Formula, Symmetry, System, Method, Remark, Result
N in place of one Ti atom 4.0 Å below the Al-terminated Al3Ti(110) surface, -, N relaxes off the site, rev-vdW-DF2, this method missed its lab check on pure metals, "substitution energy (N taken from gaseous NH3 minus 3/2 H2, Ti returned to solid Ti) 2.06 eV"
solid GaF₃, R-3c, "etch reaction GaF3(s) + 2 H(Me2amd)(g) → GaF(Me2amd)2(g) + 2 HF(g) (Me2amd = N,N'-dimethylacetamidinate)", RPBE//r2SCAN+rVV10, only r2SCAN+rVV10 has a lab check's verdict, overall reaction energy per atom removed 1.11 eV
"aqueous conversion of [Y(NH3)(OH)(H2O)6]²⁺ (dodecahedral, singlet) to [Y(NH3)(OH)(H2O)4]²⁺ (octahedral, singlet)", -, balanced by liquid water, LC-ωPBE-D3(BJ)/SMD//B3LYP-D4 with no outer waters, not checked against measurements, standard Gibbs energy change at 25 °C -6.1 kJ/mol
gaseous Hf(NH2)(NMe2), -, name: amido(dimethylamido)hafnium, CCSD(T)//ωB97X-D3(BJ), not checked against measurements; more diffuse functions might bind the anion more, adiabatic electron affinity 0.05 eV; anion vertical detachment energy 0.12 eV
vapor-phase abstraction reaction of RuCl₂(CO)₃ with hydrogen atoms producing RuCl(CO)₃ and HCl, -, -, transition-state theory with Eckart tunneling on CCSD(T)//ωB97X-D3(BJ), "not checked against measurements; in ωB97M-V at 300 °C it's limited by collisions, so only an upper bound; overstated, as the saddle lies below the reactants; its basis overbinds saddles with such heavy atoms, so the barrier is probably too low", "log10 of the rate constant in cm³ molecule⁻¹ s⁻¹ (100 °C, high-pressure limit) -8.7; log10 of the rate constant in cm³ molecule⁻¹ s⁻¹ (200 °C, high-pressure limit) -8.6; log10 of the rate constant in cm³ molecule⁻¹ s⁻¹ (300 °C, high-pressure limit) -8.6; log10 of the rate constant in cm³ molecule⁻¹ s⁻¹ (400 °C, high-pressure limit) -8.5"
Co(CH₂CHCH₂)(CO)₂···SiH₂Cl₂ precursor complex on the gas-phase oxidative-addition pathway to Co(CH₂CHCH₂)(SiH₂Cl)Cl(CO)₂, -, singlet, r2SCAN-D4//ωB97X-D3(BJ), not checked against measurements, enthalpy at 298 K relative to the separated reactants -61.9 kJ/mol
amorphous In-Zn oxide (In:Zn = 1:1), -, "In atom (bonded to 6 O at 2.08 to 2.27 Å), defect-free, quenched sample 2", LAK on r2SCAN geometries, "such values missed their lab check, which had only other elements; a learned potential made the glass", quadrupole coupling C_Q of ¹¹⁵In 123 MHz
non-crystalline Al₂O₃ carrying 7.2 OH per nm² of surface, -, "surface Al atom (bonded to 5 O, and to S of the adsorbate; 2.0 Å below the adsorbate-free surface's top heavy atom) beside intact adsorbed EtSH, coverage 0.90 per nm²", HSE06 ΔSCF on r2SCAN+rVV10 geometries, "its lab check passed, but had no case like this; one small patch, and a learned potential made the glass; the surface is metastable, as it has a lower form; its calibration, in a metal, may not carry over", "core-level Al 2p3/2 binding energy (from the vacuum level of the adsorbate-free surface, calibrated to one measured line) 79.81 eV"
amorphous InGaZnO4 of low density (5.53 g/cm³), -, "Ga atom (bonded to 4 O; 3.90 Å from the defect) at an O vacancy holding one H (charge -1; as H on metal; the missing O was bonded to 2 In and 1 Zn; nearest metals Zn at 1.7 Å, In at 1.7 Å, In at 2.3 Å, Zn at 3.2 Å and In at 3.3 Å)", HSE06 on r2SCAN geometries, "such values missed their lab check; a learned potential made the glass; metals trap two of the electrons, and in HSE06 such forms are almost never as stable as charge +1", quadrupole coupling C_Q of ⁷¹Ga -15.0 MHz
"hydroxylated wurtzite ZnO(0001), with 5.6 bridging OH per nm²", -, "band of the antisymmetric Mo-O stretch of O bonded to Mo and Zn (one mode per cell) at the reacting site after the step O-H* + MoO2Cl2 → O-MoO2Cl* + HCl, 1.1 nm² cell", GGA-PBEsol, such values missed their lab check in r2SCAN+rVV10; the slab has an unscreened polarization field; the product may have lower forms, harmonic wavenumber 806 cm-1
ZB AlN containing 8.33% magnesium and 4.17% tantalum (cation basis), -, "stress-free, one quasi-random Al42Mg4Ta2N48 cell", GGA-PBEsol, not checked against measurements, lattice constant a 4.423 Å
a 4-layer stack of H-MoTe2 in AbA CaC AbA BaB stacking, -, "sites lettered from the bottom, anions in capitals", r2SCAN+rVV10, not checked against measurements, mean electrostatic potential at layer 2's atoms minus layer 1's (from the bottom) 55.0 mV; electron transfer upward from layer 1 to layer 2 -1.64 ×10¹² cm⁻²; mean electrostatic potential at layer 3's atoms minus layer 2's (from the bottom) -49.0 mV; electron transfer upward from layer 2 to layer 3 1.57 ×10¹² cm⁻²; mean electrostatic potential at layer 4's atoms minus layer 3's (from the bottom) -7.8 mV; electron transfer upward from layer 3 to layer 4 0.11 ×10¹² cm⁻²
"amorphous mixed oxide of indium, gallium and zinc in the atomic proportions 2:1:2", -, "In atom (bonded to 5 O; 3.24 Å from the defect) at an O vacancy (charge 0; the missing O was bonded to 1 In, 1 Ga and 1 Zn; nearest metals Zn at 1.7 Å, In at 1.8 Å, Ga at 2.4 Å, Zn at 2.9 Å and In at 3.2 Å)", LAK on r2SCAN geometries, "such values missed their lab check, which had only other elements; a learned potential made the glass; the sign means little, as η is near 1", quadrupole coupling C_Q of ¹¹⁵In 155 MHz
CoAl(110)/Pca2_1-Hf₀.₅Zr₀.₅O₂(001)/CoAl(110) heterostructure under short-circuit boundary conditions, -, "8 cation planes thick, ordered alloy, CsCl-type CoAl strained to fit the film, abrupt single-domain model, polarization counted from cubic fluorite", RPBE on r2SCAN+rVV10 geometries, the same calculation in r2SCAN+rVV10 missed its lab check; the electrode is strained by up to 6.9%; sensitive to spin; includes any change in the interface's bonding, change in the electron barrier on polarization switching (pointing away from the electrode minus toward it) -0.79 eV
gas-phase reaction [In(OMe)3]2 → 2 In(OMe)3, -, -, a collision-limit estimate on ωB97M(2)//PBE0-D3(BJ), not checked against measurements, log10 of an upper bound on the high-pressure rate constant in s⁻¹ (200 °C) -5.8; log10 of an upper bound on the high-pressure rate constant in s⁻¹ (300 °C) -1.5; log10 of an upper bound on the high-pressure rate constant in s⁻¹ (400 °C) 1.5
polar orthorhombic ZrO₂ (space group 29) with a cation-site Ti fraction of 6.25%, -, "stress-free, one quasi-random Zr30Ti2O64 cell", LDA, not checked against measurements, lattice constant a 5.201 Å; lattice constant b 4.995 Å; lattice constant c 5.015 Å
"Si(001)-(2×1):H surface with SB steps of the nonrebonded type, bare only at the reaction site", -, "reaction SiH4(g) → SiH3* + H* (dissociative adsorption) at two neighbouring atoms of a step's edge (bare Si and bare Si), 4.73 nm² cell", transition-state theory on RPBE//r2SCAN+rVV10, r2SCAN+rVV10 missed its lab check on barriers; a spin crossing wasn't calculated, "log10 of the rate of crossing the barrier in s⁻¹ (from the gas at 1 Torr, per free site, 400 °C) -0.7; log10 of the rate of crossing the barrier in s⁻¹ (from the gas at 1 Torr, per free site, 600 °C) 0.1; log10 of the rate of crossing the barrier in s⁻¹ (from the gas at 1 Torr, per free site, 800 °C) 0.7; log10 of the rate of crossing the barrier in s⁻¹ (from the gas at 1 Torr, per free site, 1000 °C) 1.1"
gaseous IrO2I2⁻, -, "singlet, anion of: diiododioxoiridium", PBE0-D3(BJ)//ωB97X-D3(BJ), -, electronic energy of the triplet relative to the singlet 0.59 eV
F on O's site in a stack of orthorhombic Hf0.5Zr0.5O2 between W(001) electrodes with 6.0 more O per nm², -, "1.9 Å from the electrode's outer plane at interface 2, at a site bonded to 1 Hf + 2 W, 7.5×10¹³ per cm²", HSE06, one site in one model; not checked against measurements, formation energy at the electrode's Fermi level (against F2 molecules and O2 molecules) -0.24 eV
AlAs, No. 216, "Te_As at the (110) APB, after sliding sideways from the ideal structure, charge +1", r²SCAN, not checked against measurements; the reference site may not be converged, "segregation energy (on the site nearest the fault plane, negative if bound) 0.134 eV; segregation energy (on the lowest site near the fault, negative if bound) -0.001 eV"
0.25 ML O(hcp)/Ru(0001)-(2×2), -, "surface Ru atom (bonded to O and 9 Ru, and to Ru of the adsorbate; 1.1 Å below the adsorbate-free surface's top heavy atom; one of 3 alike) beside the adsorbed product of the step Ru(EtCp)2 → Ru(EtCp)* + EtCp*, coverage 0.99 per nm²", PBEsol ΔSCF on r2SCAN+rVV10 geometries, "its lab check passed, but had no case like this; the product may have lower forms", "core-level Ru 3d5/2 binding energy (from the Fermi level, calibrated to one measured line) 280.15 eV; core-level Ru 3d5/2 binding-energy shift (relative to the substrate's own line) 0.16 eV"
α-quartz SiO₂, No. 154, Ba dopant on a Si site, r²SCAN, this charge state isn't settled, Bader charge of the Ba atom (defect charge +2) 1.68 e; Bader charge of the Ba atom (defect charge +1) 1.64 e; Bader charge of the Ba atom (defect charge -2) 1.61 e
clean Mo(110), -, "Cl atom (in Cl3Mo; bonded to Mo, and to 2 Mo of the surface) of the adsorbed product of the step MoCl4* → MoCl3* + Cl* (earlier: MoCl5 dissociates at its bond to Cl), coverage 0.89 per nm²", RPBE ΔSCF on r2SCAN+rVV10 geometries, not checked against measurements; the product may have lower forms, "core-level Cl 2p3/2 binding-energy shift (relative to Cl bonded to H in gaseous HCl, after adding the adsorbate-free surface's work function) -3.75 eV"
ZrN, No. 225, "Mn diffusing by the vacancy mechanism, on N's site, paired with a vacancy of N", r²SCAN, this method missed its lab check, activation energy of diffusion at a fixed vacancy concentration 2.48 eV